First-principles data

Task: estimate the DD-PBE0 on HSE06 geometries result for an indium vacancy in monoclinic InGaZnO4 in P2/m (Ga and Zn ordered in rows, charge 0, spin 1/2, on the In site with 6 O at a mean 2.19 Å, about C1 symmetry, nucleus: Zn with 5 O at 1.92 to 2.22 Å, 2.99 Å from the atom with the most spin) (remark: the state is in doubt; the isotropic part lacks core polarization).
Answer: ⁶⁷Zn isotropic hyperfine interaction A_iso -4.76 MHz and ⁶⁷Zn anisotropic hyperfine constant b (A∥ = a + 2b) 0.49 MHz

Task: estimate the PBE0-D3(BJ)//ωB97X-D3(BJ) result for electron ionization of gaseous Ni(CO)(PF3) with neutral loss of Ni(PF3) to leave CO⁺ and 2 free electrons (remark: not checked against measurements).
Answer: thermochemical onset at 0 K 15.93 eV

Task: estimate the a collision-limit estimate on ωB97M-V//PBE0-D3(BJ) result for the gas-phase reaction NbH5 → NbH4 + H (remark: not checked against measurements).
Answer: maximum possible log10 k∞ at 200 °C, k∞ in s⁻¹ -9.4, maximum possible log10 k∞ at 300 °C, k∞ in s⁻¹ -5.0 and maximum possible log10 k∞ at 400 °C, k∞ in s⁻¹ -1.9

Task: estimate the rev-vdW-DF2 result for the reaction Ru(tmm)(CO)3* → Ru(CO)3* + tmm* on Ru(0001) precovered with 5.0 O per nm² (1.59 nm² cell, tmm: trimethylenemethane) (remark: this method missed its lab check on clean surfaces' barriers; DFT didn't follow the whole path; the clean surface's value is doubtful; it binds differently on the clean surface).
Answer: difference in gas-referenced transition-state energy between the covered and clean surfaces (covered − clean) 1.00 eV

Task: estimate the scalar-relativistic r2SCAN result for the Na + Au system (two neutral atoms in free space) (lowest-lying state found, rV(r)/(Z_1Z_2) in atomic units) (remark: not checked against measurements).
Answer: screening function at r = 0.25 Å 0.165, screening function at r = 0.3 Å 0.127, screening function at r = 0.35 Å 0.0997, screening function at r = 0.4 Å 0.0798, screening function at r = 0.45 Å 0.0644 and screening function at r = 0.5 Å 0.0521

Task: estimate the rev-vdW-DF2//r2SCAN+rVV10 result for amorphous HfO2 bearing 6.7 OH per nm², with adsorbed CHF3 (molecular adsorption, coverage 0.84 nm⁻²) (remark: not checked against measurements; one small patch, and a learned potential made the glass).
Answer: adsorbate binding energy E_b (more negative = stronger binding) -0.51 eV

Q: What does ωB97M-V//r2SCAN+rVV10 with a CCSD(T) cluster correction give for the etch step (*Si)2SiCl2 + HCl(g) → (*Si)SiCl3 + *SiH (HCl breaking the Si-Si back bond; once the site has reacted with 1 HCl) on H-terminated Si(111) with one H per top-layer Si atom (periodic surface cell, 1.15 nm² in area) (remark: r2SCAN+rVV10 missed its lab check on barriers)?
A: The E_a from the adsorbed state is 2.06 eV, the transition-state energy relative to the separated reactants is 1.87 eV and the reverse barrier is 2.30 eV.

Q: What does PBE0-D3(BJ) give for gaseous Ca(dmae)2 (dmae: 2-dimethylaminoethoxo)?
A: The d(Ca-O), centre to ligand is 2.127 Å, the d(Ca-N), centre to ligand is 2.520 Å, the intrinsic atomic orbital partial charge on the central calcium is 1.81 e and the Bader charge of the central Ca atom is 1.60 e.

Q: What does transition-state theory on ωB97M-V//r2SCAN+rVV10 give for the reaction Ru(tmm)(CO)3 → Ru(tmm)(CO)2* + CO (Ru(tmm)(CO)3 = tricarbonyl(trimethylenemethane)ruthenium) at a full inhibitor layer of butyl(dimethylamino)dimethylsilane (bound by SiMe2(nBu)(NMe2) + H* → SiC6H15* + C2H7N; 2.1 per nm²), less one molecule per cell, on amorphous SiO2 with 4.1 OH per nm² (1.45 nm² cell, gas at 10 Pa) (remark: not checked against measurements; one patch of a glass that a learned potential made; the slab has a lower form; with estimated vibrations)?
A: The log10 of the net turnover frequency in s⁻¹ at 150 °C, neglecting competing reactions is -14.7, the log10 of the net turnover frequency in s⁻¹ at 250 °C, neglecting competing reactions is -12.2 and the log10 of the net turnover frequency in s⁻¹ at 350 °C, neglecting competing reactions is -10.5.

Task: estimate the PBE0-D3(BJ)/SMD//B3LYP-D4 result for the wet-etch step in which aqueous OH⁻ breaks the In-N bond of the InN cluster model In(OH)2(H2O)-NHIn(OH)2(H2O) (3 additional explicit water molecules, 1 M etchant, hydrolysis) (remark: this method missed its lab check; the change with temperature is unreliable; the metal has fewer neighbors than in many solids, so may react far more easily than its film; the metal may hold too few waters; ωB97M-V's barriers on metals are below measured ones; forms with a further bridge, which can be much lower, were left out).
Answer: log10 of the Eyring rate constant per bond (s⁻¹) at 80 °C and 1 M etchant 5.4

Q: What does CCSD(T)//ωB97X-D3(BJ) give for H atom loss on electron ionization of gaseous AsH2(CF3) leaving a rearranged AsH(CF3)⁺ cation and 2 free electrons (remark: not checked against measurements)?
A: The thermochemical onset at 0 K is 11.94 eV.

Q: What does ωB97M-V//ωB97X-D3(BJ) give for gas-phase fragmentation of the ClO3F⁻ anion to F⁻ and neutral ClO3 (remark: not checked against measurements)?
A: The ΔE of dissociation at 0 K is 2.08 eV.

Task: estimate the rev-vdW-DF2//r2SCAN+rVV10 result for the reaction MoO2Cl2 → MoO2Cl* + Cl* at a full inhibitor layer of acetic acid (bound by AcOH → C2H3O2* + H*; 3.2 per nm²), less one molecule per cell, on bare C54 TiSi2(001) surface (1.57 nm² of surface per supercell) (remark: not checked against measurements; its electronic state is in doubt; the slab has a lower form).
Answer: transition-state energy relative to the separated reactants -2.81 eV and ΔE_r for forming the adsorbed products from the non-interacting reactants -3.06 eV

Q: What does transition-state theory on optB88-vdW//r2SCAN+rVV10 give for the reaction Ru(tmm)(CO)3 → C7H5O3Ru* + H* (by C-H scission; Ru(tmm)(CO)3 = tricarbonyl(trimethylenemethane)ruthenium) at a full inhibitor layer of butanal (bound by butanal → C4H7O* + ½ H2; 5.9 per nm²) on bare Mo(110) (1.54 nm² cell, gas at 10 Pa) (remark: not checked against measurements; a higher saddle may lie on the way; an unconfirmed saddle; assumes that the H is carried off; the inhibitors move aside, over an unknown barrier; with estimated vibrations)?
A: The log10 of the net turnover frequency in s⁻¹ at 150 °C, neglecting competing reactions is -35.1, the log10 of the net turnover frequency in s⁻¹ at 250 °C, neglecting competing reactions is -29.0 and the log10 of the net turnover frequency in s⁻¹ at 350 °C, neglecting competing reactions is -24.8.

Task: estimate the r2SCAN-D4//ωB97X-D3(BJ) result for O⁻ production by DEA to gas-phase SOBr with SBr as the neutral fragment (remark: not checked against measurements).
Answer: thermochemical onset at 0 K 3.43 eV

Task: estimate the r2SCAN+rVV10 result for a single Si atom adsorbed on Cu(100).
Answer: shortest distance to an Cu atom at the most stable adsorption site 2.28 Å, adsorption height at the most stable site, measured from the clean surface's topmost atom 1.38 Å, Bader charge in the ground-state adsorption site 0.25 e and magnitude of the adatom's Hirshfeld magnetic moment (spin only) at the lowest-energy site 0.00 μ_B